Computed values

transition-state theory on optB88-vdW//r2SCAN+rVV10 run on clean Ru(0001), reaction HfCpCl3 → C5H4Cl3Hf* + H* (by C-H scission; HfCpCl3 = trichloro(cyclopentadienyl)hafnium) at a full inhibitor layer of aniline (bound by aniline → C6H6N* + ½ H2; 1.9 per nm²), 1.57 nm² cell, gas at 10 Pa (remark: not checked against measurements; with estimated vibrations) finished: Arrhenius activation energy at 250 °C, relative to the adsorbed state = 1.15 eV, log10 k_fwd (k_fwd in s⁻¹, adsorbed reactant) at 250 °C = 2.3, log10(k_−1/s⁻¹) for the reverse step at 250 °C = 7.9, log10 of the reaction probability at 250 °C = 0.0
transition-state theory on optB88-vdW//r2SCAN+rVV10 run on amorphous Al2O3 with 7.2 OH/nm², reaction O-H* + HfCp(OMe)3 → O-Hf(C5H5)(OMe)2* + MeOH (HfCp(OMe)3 = (cyclopentadienyl)trimethoxohafnium), 1.11 nm² cell, gas at 10 Pa (remark: r2SCAN+rVV10 missed its lab check on sticking probabilities; a lower path may exist; one patch of a glass that a learned potential made; the slab has a lower form) finished: common logarithm of the net per-site reaction rate in s⁻¹ at 150 °C, competition from other reactions ignored = 4.1, common logarithm of the net per-site reaction rate in s⁻¹ at 250 °C, competition from other reactions ignored = 4.1, common logarithm of the net per-site reaction rate in s⁻¹ at 350 °C, competition from other reactions ignored = 4.1, common logarithm of the net per-site reaction rate in s⁻¹ at 450 °C, competition from other reactions ignored = 4.0
PBEsol on HSE06 geometries run on beta-Ga2O3, N_O-V_O associate, charge 0, spin 1/2, on the O site with 3 Ga at a mean 1.91 Å and the O site with 4 Ga at a mean 2.01 Å, about Cs symmetry, nucleus: Ga with 3 O at 1.85 to 1.88 Å, with the most spin (remark: this charge is never the stable one) finished: ⁶⁹Ga nuclear quadrupole coupling eQV_zz/h = 24.9 MHz, net spin within the atom's Voronoi cell = 0.393 electrons
DFT-r2SCAN run on an O vacancy in amorphous InGaZnO4 (cooled at 270 K/ps), mean over samples, Fermi level at the conduction band minimum, against ½O2 (remark: a learned potential made the glass; not checked against measurements) finished: formation energy of the most favorable site in the +2 charge state = 1.96 eV, formation energy of the most favorable site in the 0 charge state = 2.57 eV
B2GP-PLYP-D3(BJ)//ωB97X-D3(BJ) run on unimolecular decomposition of (COF)2 to 2 FCO in the gas phase, parent molecule: oxalyl fluoride (remark: not checked against measurements) finished: BDE(0 K) = 3.54 eV
harmonic transition-state theory on rev-vdW-DF2 run on the reaction CH3CH* → CH2CH* + H* on Pt(111) (remark: this method missed its lab check on barriers) finished: log10(kf/s⁻¹) at 200 °C = 7.9, log10(kf/s⁻¹) at 300 °C = 8.7, log10(kf/s⁻¹) at 400 °C = 9.4, log10(k_rev/s⁻¹) at 300 °C, per site at unit coverages = 6.0
transition-state theory on rev-vdW-DF2//r2SCAN+rVV10 run on amorphous Ta2O5 with 4.7 OH/nm², reaction Mo(cht)(CO)3 → Mo(cht)(CO)2* + CO (Mo(cht)(CO)3 = tricarbonyl(cycloheptatriene)molybdenum), 1.27 nm² cell, gas at 10 Pa (remark: not checked against measurements; one patch of a glass that a learned potential made; other bonds change too; the slab has a lower form) finished: Arrhenius-form activation energy for release of the gaseous product from the surface at 250 °C = 0.35 eV, log10 of the rate coefficient for desorption of the gaseous product in s⁻¹ at 250 °C = 12.0
PBEsol ΔSCF on r2SCAN+rVV10 geometries run on amorphous SiO2 with 4.1 OH groups/nm², Si atom (in C4H11O3Si; bonded to 3 O, and to O of the surface) of the adsorbed product of the step O-Si(OEt)3* + H2O → O-Si(OH)(OEt)2* + EtOH (earlier: Si(OEt)4 binds at O-H and loses OEt as EtOH), coverage 0.69 per nm² (remark: its lab check passed, but had no case like this; one small patch, and a learned potential made the glass; the surface is metastable, as it has a lower form; the product may have lower forms) finished: silicon 2p3/2 ionisation energy referred to the adsorbate-free surface's vacuum level after calibration against a single measured line = 107.95 eV, Si 2p3/2 binding energy shift relative to the substrate peak = -0.64 eV
r2SCAN with semicore states run on amorphous InGaZnO_x (In/Ga/Zn molar ratio 2/1/1), O atom (bonded to 4 In at 2.12 to 2.47 Å), defect-free, quenched sample 3 (remark: such values missed their lab check; a learned potential made the glass) finished: ¹⁷O quadrupolar coupling constant C_Q = 3.07 MHz
G0W0@r2SCAN + r2SCAN relaxation energies run on hexagonal La2O3, Pd_i defect (remark: a lower state may be missing; less sure for a partly filled d or f shell; r2SCAN misplaces the host's 4f levels; a charge may not be stable; the host's gap may be too narrow; not converged with the cell's size; not checked against measurements) finished: (+3/+2) thermodynamic transition level above the valence band edge = 0.95 eV
r2SCAN-D4//ωB97X-D3(BJ) run on gas-phase NH2⁺ formation via e⁻ + Ti(NH2)4 → Ti(NH2)3 + NH2⁺ + 2e⁻ (remark: not checked against measurements) finished: thermochemical threshold at 0 K = 14.73 eV
PBEsol on rescaled r2SCAN geometries run on CoSi2 (Fm-3m), free-standing 0.61 nm thick (111) film, 6 atomic layers, both faces Si-terminated and cut 0.77 Å above the next Co layer, with 8.2 H atoms/nm² adsorbed in an ordered layer on the top face (remark: not checked against measurements) finished: E_ads per H atom (vs. ½ H2, negative = exothermic, ZPE excluded) = -0.46 eV
r2SCAN+rVV10//rev-vdW-DF2 run on the reaction MoO2I2* + Zn* → MoO2I* + ZnI* on Mo(110) (remark: the same calculation in rev-vdW-DF2 missed its lab check; the barrier may be too low, as DFT didn't follow the whole path) finished: activation barrier from reactants adsorbed at infinite separation = 1.10 eV
DFT-PBEsol run on wurtzite AlN doped with 33.3% La on the cation sites, (0001) film at -1% biaxial strain, one quasi-random Al32La16N48 cell (remark: the same calculation in r2SCAN+rVV10 missed its lab check) finished: high-frequency relative permittivity ε∞ perpendicular to c = 6.71, optical dielectric constant along the c-axis = 6.69
harmonic transition-state theory on rev-vdW-DF2 run on surface reaction CCN_ads → C2_ads + N_ads on RhAl(110), Al/Rh termination (remark: this method missed its lab check on barriers) finished: log10(kf/s⁻¹) at 200 °C = -8.1, log10(kf/s⁻¹) at 300 °C = -4.5, log10(kf/s⁻¹) at 400 °C = -2.1, log10(k_rev/s⁻¹) at 300 °C, per site at unit coverages = -4.8
rev-vdW-DF2//r2SCAN+rVV10 run on Si(100)-(2×1), with one F on each dimer atom, etch step (*O)(*Si)(*SiF)SiF + HF(g) → (*O)(*SiF)SiF2 + *SiH (HF breaking the Si-Si back bond; O inserted in one of its back bonds), 1.18 nm² cell (remark: r2SCAN+rVV10 missed its lab check on barriers) finished: intrinsic activation barrier (referenced to the adsorbed reactants) = 1.47 eV, transition-state energy relative to the separated reactants = 1.09 eV, Ea,rev = 2.37 eV
harmonic transition-state theory on rev-vdW-DF2 run on dissociation of SiHN(C(CH3)(NCH3))(CH3)* into SiN(C(CH3)(NCH3))(CH3)* and H* on Si-terminated IrSi(011) (b < a < c setting) (remark: this method missed its lab check on barriers) finished: log10(kf/s⁻¹) at 200 °C = 7.1, log10(kf/s⁻¹) at 300 °C = 8.1, log10(kf/s⁻¹) at 400 °C = 8.9, log10(k_rev/s⁻¹) at 300 °C, per site at unit coverages = 7.2
HSE06 on r2SCAN+rVV10 geometries run on zinc blende Al0.67Sc0.33N with Be on 18.8% of the cation sites and compensating vacancies on 6.25% of the N sites, stress-free, one quasi-random Al23Sc16Be9N45 cell (remark: not checked against measurements) finished: ΔE relative to wurtzite = 113.3 meV per formula unit
optB88-vdW on rev-vdW-DF2 geometries run on clean Ta(110), ordered monolayer of the phosphonic acid C4H11O3P (R-PO(OH)2 → RPO3H* + ½ H2, R = butyl), 4.35 molecules per nm², 1 per cell (remark: not checked against measurements; noisy by about 0.05 eV) finished: substrate work function before coating = 4.99 eV
rev-vdW-DF2 run on CH3CH2CH adspecies on the Si termination of C54 TiSi2(111) finished: net adsorbate charge (Bader partitioning of the electron density) = -1.30 e, ΔΦ (after minus before adsorption) at one adsorbate per 1.36 nm² = -0.31 eV, highest-frequency harmonic mode of the adsorbate = 3009 cm^-1
PBE0-D3(BJ)//ωB97X-D3(BJ) run on the gas-phase dissociative ionization e⁻ + PtF5 → PtF4 + F⁺ + 2 e⁻ (remark: not checked against measurements) finished: thermochemical threshold at 0 K = 18.71 eV
ωB97X-D3(BJ) run on the gas-phase addition MoOCl4 + H2O → Mo(OH)2Cl4 finished: r(H···O) in the product (cleaved bond) = 4.07 Å, Mayer bond order between the formerly bonded H and O atoms in the product = 0.00, Mo-O distance in the product (new bond) = 1.82 Å, MBO(Mo–O) for the new bond in the product = 1.26, H-O distance in the product (new bond) = 0.97 Å, MBO(H–O) for the new bond in the product = 0.92
self-consistent HSE06 on r2SCAN+rVV10 geometries run on a shorted capacitor of wurtzite AlN (0001) between Hf(0001) electrodes, 8 cation planes thick, hcp Hf strained to fit the film, single domain (remark: not checked against measurements; an interface reacted; a hybrid is unreliable in the metal) finished: out-of-plane internal field E_int in the film (positive if parallel to the polarization) = 2.0 MV/cm
binary-encounter-Bethe (BEB) theory on Hartree-Fock orbitals with an ωB97M-V threshold run on gaseous FeCpH, name: (cyclopentadienyl)hydridoiron (remark: not checked against measurements; Hartree-Fock's electronic state may differ from DFT's) finished: peak electron-impact total ionization cross section (TICS) = 14.1 Å², electron energy at the peak of the ionisation cross section = 75 eV
r2SCAN-D4//ωB97X-D3(BJ) run on gas-phase dissociative ionization e⁻ + ZnEt(vinyl) → ZnEt⁺ + C2H3 + 2 e⁻ (remark: not checked against measurements) finished: thermochemical threshold at 0 K = 10.25 eV
PBEsol on r2SCAN geometries run on Ti (P6_3/mmc), Zr solute atom at an Ti lattice site near the I2 SF on (0001) (remark: not checked against measurements) finished: E_seg at the site nearest the fault plane, negative for binding = -0.109 eV
r2SCAN on r2SCAN+rVV10 geometries run on substitutional magnesium at the Zr site in the 180° polarization domain wall lying on (010) in Pca2_1 ZrO2, with the tetragonal pattern reversed and the polar layers in register, which is locally Pbca, charge -2, defect at (0, 0, 0) of the non-polar parent's cell, one defect per 54 Å² of wall, wall moving with oxygen crossing the cation plane (remark: not checked against measurements) finished: ΔE‡ for motion of the undefected domain wall, same area of wall = 0.688 eV
ωB97M-V/SMD//B3LYP-D4 run on aqueous cleavage of the Si-O bond of Si(OH)2-O in the ring Si(OH)2O(SiH2O)4 (a cluster model of SiO2) by HF, 3 further explicit waters, etchant at 1 mol/L, associative path (remark: this method missed its lab check) finished: Gibbs free energy barrier at 25 °C (largest rise from the reactants or any preceding minimum) = 45.9 kJ mol⁻¹, log10 of the Eyring rate constant per bond (s⁻¹) at 25 °C and 1 M etchant = 4.7, dilute-limit log k at 25 °C (k = second-order Eyring rate constant per bond in M⁻¹ s⁻¹) = 4.7
ωB97M(2) with measured sublimation enthalpies and rev-vdW-DF2's formation energy of the solid run on deposition of NbSi2(s) from NbBr5(g) and 13/4 SiH2Cl2(g), releasing 5/4 SiBr4(g) and 13/2 HCl(g) (remark: the same calculation in ωB97M-V missed its lab check) finished: ΔH_298K for the reaction = 2.17 eV
harmonic transition-state theory on optB88-vdW//rev-vdW-DF2 run on reaction SiCl2* → SiCl* + Cl* on Ni/Si-terminated NiSi(111) precovered with 3.5 Cl per nm², 1.16 nm² cell (remark: the same calculation in rev-vdW-DF2 missed its lab check on clean surfaces' barriers; the saddle has no imaginary mode on a rigid slab; the surface itself rearranges; the layer rearranges into a higher form than its reference, and a lower one may exist; any barrier to entering the layer is left out) finished: log10 of the reactive sticking probability at 300 °C, assuming no blocking by the layer = 0.0
LC-ωPBE-D3(BJ)/SMD//B3LYP-D4 run on attack of H3PO4 on Si(OH)3-OZr(OH)3 (a cluster representing zirconium silicate) that breaks the Si–O bond in water, 3 further explicit waters, etchant at 1 mol/L, associative path (remark: this method missed its lab check; includes the metal's uptake of water; the metal may hold too few waters; forms with a further bridge, which can be much lower, were left out) finished: G_rel of the reactant complex (RC) at 25 °C, with the infinitely separated reactants set to zero = -59.0 kJ mol⁻¹, first transition-state free energy referenced to the reactants at infinite separation (silicon–oxygen bond formation, 25 °C) = -3.0 kJ mol⁻¹, G_rel of the intermediate (adduct, 25 °C, separated reactants as reference) = -7.8 kJ mol⁻¹, ΔG‡(TS2) with respect to the separated reactants for Si–O bond scission at 25 °C = 10.5 kJ mol⁻¹, Gibbs free energy of the product complex relative to the separated reactants at 25 °C = -19.9 kJ mol⁻¹
r2SCAN+rVV10 run on SrTiO3 (ilmenite type), stress-free (remark: not checked against measurements; the ilmenite-type cell's phonons weren't tested) finished: relative phase energy E − E(perovskite) = 705.5 meV per formula unit